## Sc2FeRuCo4C2 in I4/mmm, No. 139
DFT (r2SCAN) results
Poisson's ratio (Hill average): 0.309
longitudinal speed of sound in a polycrystal: 6.612 km/s
transverse speed of sound in a polycrystal: 3.475 km/s
elastic Debye temperature: 511.1 K

## RhNiGe in F-43m, No. 216
hybrid DFT (HSE06) results
Poisson's ratio (Hill average): 0.355
longitudinal speed of sound in a polycrystal: 5.413 km/s
transverse speed of sound in a polycrystal: 2.565 km/s
elastic Debye temperature: 355.0 K

## MnCoPd2Ni8 in I4mm
DFT (r2SCAN) results
Poisson's ratio (Hill average): 0.306
longitudinal speed of sound in a polycrystal: 5.747 km/s
transverse speed of sound in a polycrystal: 3.038 km/s
elastic Debye temperature: 446.3 K

## Fe10CoNi in P-1, No. 2
DFT (r2SCAN) results
Poisson's ratio (Hill average): 0.286
longitudinal speed of sound in a polycrystal: 6.290 km/s
transverse speed of sound in a polycrystal: 3.445 km/s
elastic Debye temperature: 505.5 K

## Hf2Rh6C in Fm-3m, No. 225
DFT (PBEsol) results
Poisson's ratio (Hill average): 0.301
longitudinal speed of sound in a polycrystal: 5.607 km/s
transverse speed of sound in a polycrystal: 2.989 km/s
elastic Debye temperature: 414.0 K

## L12 Fe3Ni
DFT (PBEsol) results
Poisson's ratio (Hill average): 0.255
longitudinal speed of sound in a polycrystal: 5.681 km/s
transverse speed of sound in a polycrystal: 3.257 km/s
elastic Debye temperature: 491.0 K

## CrPdAgAu in Pmmm, No. 47
hybrid DFT (HSE06) results
Poisson's ratio (Hill average): 0.340
longitudinal speed of sound in a polycrystal: 3.864 km/s
transverse speed of sound in a polycrystal: 1.904 km/s
elastic Debye temperature: 250.2 K

## In3Se4 in P-43m, No. 215
hybrid DFT (HSE06) results
Poisson's ratio (Hill average): 0.473

## Cu6InO8 in Fm-3m, No. 225
DFT (PBEsol) results
Poisson's ratio (Hill average): 0.375

## Rb2KCoH6 in Fm-3m, No. 225
DFT (PBEsol) results
Poisson's ratio (Hill average): 0.233
longitudinal speed of sound in a polycrystal: 3.931 km/s
transverse speed of sound in a polycrystal: 2.320 km/s
elastic Debye temperature: 315.6 K

## Sb4SiSe7S in R3m, No. 160
DFT (PBEsol) results
Poisson's ratio (Hill average): 0.411
longitudinal speed of sound in a polycrystal: 2.985 km/s
transverse speed of sound in a polycrystal: 1.160 km/s
elastic Debye temperature: 129.2 K

## Ti4Mn3Ir in Pmmm
DFT (PBEsol) results
Poisson's ratio (Hill average): 0.311
longitudinal speed of sound in a polycrystal: 6.157 km/s
transverse speed of sound in a polycrystal: 3.227 km/s
elastic Debye temperature: 454.7 K